Calculated properties

At the GGA-PBEsol level, hexagonal Nb$_{2}$AlN (P6$_{3}$/mmc) shows a V/N of 13.7 Å³/atom.
According to GGA-PBEsol, hexagonal MgScGa (P6$_{3}$/mmc) has a V/N of 18.8 Å³/atom.
At the GGA-PBEsol level, tetragonal Ta$_{2}$CO (P4/mmm) shows a V/N of 10.9 Å³/atom.
At the r²SCAN level, orthorhombic Co$_{2}$PtNiAlSi (I2$_{1}$2$_{1}$2$_{1}$) (-1% biaxial strain in the (100) plane) shows a V/N of 13.2 Å³/atom.
At the PET-OMat-S (machine-learned potential) level, TiMoPtAl5 (Pmm2) shows a V/N of 15.4 Å³/atom.
According to LDA, tetragonal LaRuBN (P4/nmm) has a V/N of 13.4 Å³/atom.
According to HSE, monoclinic SnPbGe$_{7}$Si (Cm) has a V/N of 25.3 Å³/atom.
According to SevenNet-0+D3(BJ) (machine-learned potential), tetragonal Sr$_{2}$ZnTe$_{2}$F$_{2}$ (P$\bar{4}$m2) has a V/N of 23.7 Å³/atom.
According to GGA-PBEsol, B4NAs2Sb (I-42m) (at 0.5 GPa) has a V/N of 12.0 Å³/atom.
According to revTPSS, tetragonal VAg (P4/nmm) (at 16 GPa) has a V/N of 13.9 Å³/atom.
At the HSE level, rhombohedral Na$_{2}$HfSO$_{6}$ (R$\bar{3}$) shows a V/N of 10.0 Å³/atom.
According to r²SCAN, monoclinic Sc$_{2}$GaN$_{3}$ (C2/m) has a V/N of 10.8 Å³/atom.
According to r²SCAN, CdHg3ZnSe5 (R3m) has a V/N of 28.0 Å³/atom.
At the PBEsol+D3(BJ) level, tetragonal Ag$_{2}$CdSiTe$_{4}$ (I$\bar{4}$2m) shows a V/N of 29.4 Å³/atom.
According to LDA, rhombohedral CaCdO$_{2}$ (R$\bar{3}$m) has a V/N of 12.9 Å³/atom.
At the GGA-PBEsol level, Al2In2BiAsSb2 (Fmm2) shows a V/N of 30.7 Å³/atom.